Calculated properties

Q: What does PBEsol ΔSCF on r2SCAN+rVV10 geometries give for a C atom (in C12H30HfN3; bonded to 2 H, N and C; one of 6 alike) of the adsorbed product of the step O-H* + Hf(NEt2)4 → O-Hf(NEt2)3* + HNEt2 on α-cristobalite SiO2(101) with 4.9 single silanols per nm² (coverage 0.61 per nm²) (remark: not checked against measurements; the product may have lower forms)?
A: The core-level C 1s binding-energy shift (relative to C bonded to 2 H, N and C in gaseous Hf(NEt2)4) is -0.11 eV.

Task: estimate the PBEsol ΔSCF on r2SCAN+rVV10 geometries result for a C atom (in C6H18HfN3; bonded to 3 H and N; one of 6 alike) of the adsorbed product of the step O-H* + Hf(NMe2)4 → O-Hf(NMe2)3* + HNMe2 on a-HfO2 with OH coverage of 6.7 nm⁻² (adsorption density 0.84 nm⁻²) (remark: not checked against measurements; one small patch, and a learned potential made the glass; the product may have lower forms).
Answer: core-level C 1s binding-energy shift (relative to C bonded to 3 H and N in gaseous Hf(NMe2)4) -0.80 eV